{"compound": "CaLaAsS", "space_group": "R3m", "method": "DFT (PBEsol)", "Debye temperature (elastic) [K]": 318.2}